Calculated properties

compound	space group	system	theory	remark	result
NaScSn2O6	P4/mmm, No. 123	-	DFT-PBEsol	-	electron band mass 0.24 m_e
Mg4IrAuIn2	P-6m2, No. 187	-	DFT-HSE06	without LO-TO splitting	highest-frequency Γ mode without LO–TO splitting 300 cm⁻¹
HfTi2CrC4	C2/m, No. 12	-	MACE-MPA-0 (machine-learned potential)	-	ΔE_f -0.64 eV atom⁻¹
Y2BiO2	I4/mmm, No. 139	uniaxial [100] strain of +3.6%	DFT-PBEsol	-	electronic density of states near the Fermi level (within about 0.2 eV) 0.126 states/eV per atom; uniaxial stress σ (positive in tension) 3.270 GPa